{"formula": "HfZrTi2Se8", "sg": "P2/m", "case": "P substituting for Se (site 3 of 4), 1 in 16", "xc": "PBE+D3(BJ)", "substitution energy [eV]": 1.6}
{"formula": "ordered GaSb0.75P0.25", "sg": "P-43m", "case": "Cd substitutional on Ga (CdGa), on 1 of 16 sublattice sites", "xc": "DFT (PBEsol)", "substitution energy [eV]": 0.6}
{"formula": "LTO lanthanum cuprate", "case": "Li substitutional on Cu (LiCu), on 1 of 4 sublattice sites", "xc": "DFT (PBE)", "substitution energy [eV]": -2.7}
{"formula": "lanthanum oxyselenide (La2O2Se)", "sg": "P-3m1", "case": "Hf substitutional on La (HfLa), on 1 of 12 sublattice sites", "xc": "DFT (PBEsol)", "substitution energy [eV]": 2.0}
{"formula": "Chevrel-phase lanthanum molybdenum sulfide", "case": "Se substitutional on S (SeS) (4-fold site), on 1 of 16 sublattice sites", "xc": "PET-OMAD-S (machine-learned potential)", "substitution energy [eV]": 0.5}
{"formula": "magnesium indium selenide (MgIn2Se4)", "sg": "R-3m", "case": "Ag substitutional on Mg (AgMg), on 1 of 4 sublattice sites", "xc": "r2SCAN+rVV10", "remark": "doubtful: it includes the strain energy of another functional's geometry", "substitution energy [eV]": 3.3}
{"formula": "ScTaC2", "sg": "R-3m", "case": "B substitutional on C (BC), on 1 of 14 sublattice sites", "xc": "DFT (r2SCAN)", "substitution energy [eV]": 1.4}
{"formula": "CuZnO2", "sg": "P-4m2", "case": "Mn substituting for Zn, 1 in 8", "xc": "DFT (PBE)", "substitution energy [eV]": -1.4}